Simulation summary

A hafnium substitutional on barium (HfBa) in Ba2LaTaO6 (R-3, rhombohedral) (1 out of 8) was studied in DFT (PBEsol), where its ΔE_sub equals 3.28 eV.

Within r²SCAN+D3(BJ), I substituting for Br (next to 1 Bi) in Cs3Bi2Br9 (P-3m1) (1 in 18) (remark: doubtful: it includes the strain energy of another functional's geometry) is found to have a ΔE_sub of 0.44 eV.

Within r²SCAN+SOC, a molybdenum substitutional on titanium (MoTi) in Zr2TiGa2 (C2/m, monoclinic) (1 out of 7) (remark: doubtful: it includes the strain energy of another functional's geometry) is found to have a ΔE_sub of 0.54 eV.

Within r2SCAN meta-GGA, a nickel substitutional on silver (NiAg) (site 2 of 2) in Ba2Ag2Se3 (P-1, triclinic) (1 out of 8) is found to have a ΔE_sub of 0.94 eV.

A carbon substitutional on nitrogen (CN) (site 2 of 4) in Ga5Al3N4P4 (R3m, rhombohedral) (1 out of 12) was studied in PET-OMat-S+D3(BJ) (machine-learned potential), where its ΔE_sub equals 2.52 eV.

A tin substitutional on copper (SnCu) in chalcopyrite CuBSe2 (I-42d, tetragonal) (1 out of 8) was studied in OFR2 (remark: doubtful: it includes the strain energy of another functional's geometry), where its ΔE_sub equals 3.34 eV.

A barium substitutional on niobium (BaNb) in anti-NiAs-type niobium mononitride (1 out of 24) was studied in DFT (PBEsol), where its ΔE_sub equals 5.67 eV.

Within HSE06 hybrid DFT, a gallium substitutional on silicon (GaSi) (10-fold site) in Y5Si3 (Fmmm, orthorhombic) (1 out of 12) is found to have a ΔE_sub of 0.09 eV.

Within r2SCAN meta-GGA, an arsenic substitutional on tellurium (AsTe) in Cd2Zn2Se3Te (C2, monoclinic) (1 out of 4) is found to have a ΔE_sub of 1.64 eV.

Within r2SCAN meta-GGA, Se substituting for Te in Pb7S6Te (R-3m) (1 in 4) is found to have a ΔE_sub of -0.41 eV.

Within r2SCAN meta-GGA, a sodium substitutional on hafnium (NaHf) in HfNi2Si2 (I4/mmm, tetragonal) (1 out of 5) is found to have a ΔE_sub of 2.62 eV.

Within rVV10, a tellurium substitutional on sulfur (TeS) (site 1 of 2) in SnPt3S4Se4 (P-3m1, trigonal) (1 out of 16) is found to have a ΔE_sub of 0.30 eV.

Within r²SCAN+rVV10, a ruthenium substitutional on iron (RuFe) in FePd3 (P63/mmc, hexagonal) (1 out of 6) (remark: doubtful: it includes the strain energy of another functional's geometry) is found to have a ΔE_sub of 1.13 eV.

An antimony substitutional on tellurium (SbTe) (next to 3 Cd and 1 Zn) in Cd5ZnTe6 (I222, orthorhombic) (1 out of 12) was studied in HSE06 hybrid DFT (remark: doubtful: it includes the strain energy of another functional's geometry), where its ΔE_sub equals 1.76 eV.

A lead substitutional on silver (PbAg) in SrAg2GaGe (I4mm, tetragonal) (1 out of 10) was studied in DFT (PBEsol), where its ΔE_sub equals 0.23 eV.

Within TM, I substituting for Se (next to 6 Ge) in Sn2Ge5Se2Te5 (Cm) (1 in 6) (remark: doubtful: it includes the strain energy of another functional's geometry) is found to have a ΔE_sub of 0.72 eV.